{"compound": "LuBeCrO4", "space_group": "No. 62", "system": "temperature: 300", "method": "Boltzmann equation in PET-OMat, on a structure that the potential relaxed and DFT didn't", "average phonon linewidth as a percentage of frequency at 300 K from a BTE calculation with a machine learning potential (MLP) [%]": 0.92, "off-diagonal share of the lattice thermal conductivity at 300 K in an MLIP-based BTE calculation [%]": 2.25, "relative weight of the four-phonon channel in the scattering of phonons that carry heat, from MLIP-based Boltzmann transport at 300 K [%]": 2.8, "cutoff MFP giving half of the total lattice thermal conductivity at 300 K by the BTE with a machine-learned force field [nm]": 107.2}
{"compound": "CsTlCu2O2", "space_group": "No. 59", "method": "r2SCAN+U", "net magnetization [μ_B/atom]": 0.00}
{"compound": "Ba3IrN3", "space_group": "P63/m", "method": "DFT-r2SCAN", "mean atomic volume [Å3/atom]": 22.8}
{"compound": "ScHf2N3", "space_group": "P-3m1", "method": "DFT-r2SCAN", "B0 [GPa]": 256}
{"compound": "MgFeGe", "space_group": "P4/nmm", "method": "DFT-r2SCAN", "shear modulus μ [GPa]": 46, "modulus of elasticity in tension [GPa]": 118}
{"compound": "Ca2Y3Te4Cl2", "space_group": "P-3m1", "method": "r2SCAN+rVV10", "mean atomic volume [Å3/atom]": 28.6}
{"compound": "CaLa2Y", "space_group": "No. 166", "method": "DFT-r2SCAN", "formation energy per atom [eV atom⁻¹]": 0.04}
{"compound": "CuBe3AlO5", "space_group": "No. 186", "method": "r2SCAN, quasi-harmonic to first order", "r²SCAN orientation-averaged coefficient of linear thermal expansion at 300 K [10⁻⁶/K]": 5.2, "mean αL (r²SCAN, 300–1000 K) [10⁻⁶/K]": 7.9, "Grüneisen γ (300 K, r²SCAN)": 1.02, "r2SCAN thermal pressure coefficient at 300 K [MPa/K]": 3.14}
{"compound": "CeTiN2", "space_group": "C2/m", "method": "DFT-r2SCAN", "formation energy per atom [eV atom⁻¹]": -1.78}
{"compound": "SrFe2Al4Si2", "space_group": "No. 123", "method": "DFT-r2SCAN", "net magnetization [μ_B/atom]": 0.00}
{"compound": "Ba2Ag", "space_group": "R-3m", "method": "r2SCAN+rVV10", "remark": "the magnetic order is undecided", "maximum local magnetic moment [μB]": 0.02, "Js [T]": 0.02, "Fermi-level spin polarization magnitude [%]": 3}
{"compound": "ErZr3Hg4", "space_group": "Im-3m", "method": "DFT-r2SCAN", "mean atomic volume [Å3/atom]": 22.2}
{"compound": "LiMg2InSb4", "space_group": "No. 7", "method": "r2SCANh", "mean atomic volume [Å3/atom]": 28.6}
{"compound": "Li3Pd2Tl4", "space_group": "P-3m1", "method": "DFT-r2SCAN", "mean atomic volume [Å3/atom]": 19.0}
{"compound": "Ca3Y2Te2SeS2", "space_group": "No. 160", "method": "DFT-r2SCAN", "formation energy per atom [eV atom⁻¹]": -2.09}
{"compound": "MgMn(CO3)2", "space_group": "R-3", "method": "r2SCAN+U", "mean atomic volume [Å3/atom]": 9.8}